Computed values

intermetallic Pd$_{2}$CoSn (F$\bar{4}$3m)
functional: SevenNet-0 (machine-learned potential)
remark: without LO-TO splitting
highest Γ-point phonon frequency: 168 cm-1

intermetallic TaNb$_{2}$Al$_{12}$ (Cm)
functional: PBEsol
electronic DOS in a window of about ±0.4 eV centered on the Fermi energy: 0.425 states/eV per atom

NpO$_{2}$F$_{2}$ (R$\bar{3}$m), ε_[11$\bar{2}$0] = +1%, uniaxial
functional: rVV10+SOC
calculated E$_{gap}$: 0.21 eV

Ta4CrMo (Amm2)
functional: MACE-MPA-0 (machine-learned potential)
volume: 16.6 Å³ per atom

ordered AlP$_{0.875}$As$_{0.125}$ (Fmm2)
functional: BLYP
electron band mass: 0.34 mₑ

strontium zirconium oxide SrZrO$_{3}$ (Cmcm), +5.4% shear deformation between [100] and [001]
functional: PBEsol
total energy per atom referenced to zero strain: 10.41 meV atom⁻¹
σ$_{shear}$: 4.481 GPa

C$_{10}$H$_{8}$BrN$_{3}$O$_{2}$ (P2$_{1}$/m), ε$_{biax}$ = +2% in the (001) plane, all other strains zero
functional: r2SCAN+D3(BJ)
remark: doubtful: the k-points may have missed a band edge, or a crossing of bands
hole eff. mass (directional harmonic avg.): 5.312 mₑ

NbMoTe4 (Amm2)
functional: r2SCAN+rVV10
d$_{max}$ from Nb to its first coordination shell: 2.798 angstrom

manganese silicide Mn$_{12}$Si$_{5}$ (R32)
functional: r2SCAN
lattice parameter a: 6.966 angstrom
cell parameter along the c axis: 16.06 angstrom
ρ: 5.903 g/cc
average nearest-neighbor distance: 2.449 angstrom

intermetallic Mn$_{3}$Fe$_{2}$Pt (P3m1)
functional: PBEsol
remark: not the ground state; doubtful
electronic DOS in a window of about ±0.2 eV centered on the Fermi energy: 1.234 states/eV per atom
spin polarization near the Fermi level: 1.51 %
modulus of rigidity (Hill average): 139.8 GPa
VRH Young's modulus: 347.2 GPa
elastic stiffness constant C$_{11}$: 478.8 GPa
elastic stiffness constant C$_{12}$: 137.9 GPa

K$_{2}$MgGeS$_{4}$ (I$\bar{4}$2m)
functional: BLYP+D3
remark: doubtful
hole eff. mass (directional harmonic avg.): 1.593 mₑ

barium scandium oxide Ba$_{2}$Sc$_{2}$O$_{5}$ (P4/mmm), under an applied pressure of 6 GPa
functional: HSE06
electron band mass: 0.70 mₑ

cesium lithium lutetium iodide Cs$_{2}$LiLuI$_{6}$ (Fm$\bar{3}$m)
functional: r2SCAN
volume: 42.4 Å³ per atom

calcium iron carbide CaFeC (P4/nmm)
functional: PET-OMat-S (machine-learned potential)
elastic stiffness constant C$_{44}$: 22.77 GPa
Poisson's ratio ν$_{H}$ in the Hill approximation: 0.138
isotropic aggregate V$_{P}$: 5.223 km s⁻¹
transverse sound velocity v$_{t}$ of the polycrystalline aggregate: 3.385 km s⁻¹
Debye temperature derived from elastic moduli: 435.5 K

BaYAlO4 (Imma), on the lattice of BaScAlO4
functional: r2SCAN
hole eff. mass (directional harmonic avg.): 1.182 mₑ

lanthanum iron nickel oxide La$_{2}$FeNiO$_{6}$ (R$\bar{3}$)
functional: SevenNet-l3i5 (machine-learned potential)
remark: without LO-TO splitting
highest Γ-point phonon frequency: 471 cm-1

PbMgSSe (Cm)
functional: MACE-MPA-0 (machine-learned potential)
remark: without LO-TO splitting
highest Γ-point phonon frequency: 249 cm-1

V2Se5 (Pmmn)
functional: r2SCAN+D3(BJ)
strong-absorption onset (α = 10 μm⁻¹): 0.749 eV
reflectance (589 nm): 38.94 %
real refractive index (589 nm): 3.457
optical constant k at λ = 589 nm: 1.667
real refractive index (193 nm): 0.997
optical constant k at λ = 193 nm: 0.983

rock salt YN (Fm$\bar{3}$m), (110) plane strained biaxially by -1.6%
functional: MACE-MPA-0+D3(BJ) (machine-learned potential)
lowest ω$_{opt}$(Γ) (< 0 if imaginary): 229.6 cm-1

strontium manganese iron oxide Sr$_{3}$MnFeO$_{7}$ (I4mm)
functional: HSE06
electronic DOS in a window of about ±0.4 eV centered on the Fermi energy: 0.062 states/eV per atom
spin polarization near the Fermi level: 99.94 %
maximum local spin moment: 3.536 μ_B

ordered NaIn$_{0.5}$Al$_{0.5}$Se$_{2}$ (I$\bar{4}$)
functional: PET-OMat-S (machine-learned potential)
volume: 29.4 Å³ per atom

CsK2MnO4 (I-42m)
functional: WC
remark: doubtful: it includes the strain energy of another functional's geometry
formation energy: -1.71 eV atom⁻¹

Sc2Ni2Zn (Immm)
functional: r2SCAN
lattice parameter a: 4.079 angstrom
b: 5.150 angstrom
cell parameter along the c axis: 7.472 angstrom
ρ: 5.769 g/cc
average nearest-neighbor distance: 2.480 angstrom
distance from zinc to the closest atom in its first coordination shell: 2.475 angstrom

iron cobalt aluminum silicide Fe$_{2}$Co$_{4}$AlSi (P4/nmm)
functional: PBEsol
volume: 10.9 Å³ per atom

Sr$_{5}$Bi$_{2}$OSe (P4/mmm)
functional: LDA
remark: doubtful: the result may owe much to the strain of another method's geometry
calculated E$_{gap}$: 0.65 eV

cubic PrPd2In (Fm-3m, cubic)
functional: PBEsol
volume: 19.6 Å³ per atom

intermetallic Ru$_{4}$Ni$_{5}$ (I4/mmm)
functional: PBEsol
formation energy: 0.12 eV atom⁻¹

ordered Mg$_{0.2}$Cd$_{0.4}$Hg$_{0.4}$S (R3m), under an applied pressure of 2 GPa
functional: HSE06
calculated E$_{gap}$: 1.49 eV

nickel gold carbide Ni$_{3}$AuC (Pm$\bar{3}$m), with the lattice vectors of Ni$_{3}$AuO
functional: r2SCAN+rVV10
magnetic moment per atom: 0.19 μB per atom

intermetallic MgAu$_{5}$Ag$_{2}$ (I4/mmm), (100) plane strained biaxially by +0.75%
functional: PBEsol
volume: 16.9 Å³ per atom

ordered In$_{0.25}$Al$_{0.75}$P$_{0.25}$As$_{0.75}$ (Pmm2), ε_[001] = -0.8%, uniaxial
functional: DD-RSH-CAM
calculated smallest valence-to-conduction band gap at the same k-point: 2.002 eV

ordered ZrI$_{0.5}$Cl$_{0.5}$Br$_{2}$ (Cm), 67% unlike-species pairs, Cm ordering
functional: rMS-RPBEl
remark: doubtful: it includes the strain energy of another functional's geometry
configurational energy (Amm2 ordering taken as zero): -1.122 meV atom⁻¹